DFT results

Q: What does PBEsol give for ScAlN2 (R3m) (at the lattice parameters of GaAlN2)?
A: The electron effective mass m* is 1.12 m0.

Task: estimate the r2SCAN result for TaNiAl (Imma) (at the lattice parameters of TaAgAl) (remark: without LO-TO splitting).
Answer: highest optical phonon frequency at Γ 437 cm-1

Task: estimate the vdW-DF-cx result for TaNbMo3 (R3m).
Answer: E_f -0.13 eV/atom

Task: estimate the r2SCAN result for Rh4TiAl5 (P4/mmm).
Answer: D_calc 7.154 g/cm^3, mean nearest-neighbor separation 2.593 angstrom, lattice parameter a 2.956 angstrom, c 15.79 angstrom and average Ti-site bond length (8 nearest neighbors) 2.812 angstrom

Task: estimate the GW (G0W0 from HSE06) result for Rb2NaAsCl6 (Fm-3m).
Answer: E_onset (α = 10 μm⁻¹) 5.545 eV, 589 nm reflectivity 8.042 %, index of refraction at 589 nm 1.792, imaginary refractive index (589 nm) 0.000, index of refraction at 193 nm 2.214 and imaginary refractive index (193 nm) 1.275

Task: estimate the PET-OMat-S (machine-learned potential) result for LuScCS (R3m).
Answer: B_0 116 GPa

Task: estimate the r2SCAN result for K2TlAsCl6 (R3) (under biaxial strain of -0.8% in the (11-20) plane).
Answer: atomic volume 31.3 A^3/atom

Q: What does PET-MAD-S 1.6+D3(BJ) (machine-learned potential) give for Al3NP2 (P3m1) (remark: without LO-TO splitting)?
A: The highest optical phonon frequency at Γ is 697 cm-1.

Q: What does r2SCAN give for SrCoRuGe2 (I-4m2)?
A: The atomic volume is 18.4 A^3/atom.

Task: estimate the HSE03+SOC result for MgPt6Sn (P4/mmm).
Answer: DOS within ~0.2 eV of E_F 0.565 states/eV per atom

Task: estimate the HSE06 result for BaMgPO4F (C2/c).
Answer: computed minimum vertical band gap 7.116 eV, isotropic shear modulus μ (Hill approximation) 32.93 GPa, aggregate Young's modulus Y (VRH) 87.59 GPa, Poisson's ratio from the Hill-averaged bulk and shear moduli 0.330, aggregate compressional wave velocity V_P 5.514 km/s and transverse sound velocity v_t of the polycrystalline aggregate 2.779 km/s

Q: What does HSE06 give for AlSc2In (Pmmm)?
A: The E_f is -0.49 eV/atom.

Task: estimate the PBEsol result for LaCd3Al2 (P6/mmm).
Answer: atomic volume 22.0 A^3/atom

Task: estimate the PET-OMAD-S (machine-learned potential) result for Sn8CSi (I-4).
Answer: isotropic shear modulus μ (Hill approximation) 22.24 GPa, aggregate Young's modulus Y (VRH) 58.47 GPa, elastic tensor component C11 76.58 GPa, elastic tensor component C12 36.51 GPa, elastic tensor component C13 42.63 GPa and elastic tensor component C33 76.29 GPa

Q: What does WC give for TaCo2Ni (P4/mmm) (remark: doubtful: it includes the strain energy of another functional's geometry)?
A: The E_f is -0.32 eV/atom.

Task: estimate the r2SCAN result for Zr3C2 (P-3m1).
Answer: ρλ along the c-axis 32.45 10⁻¹⁶ Ω m²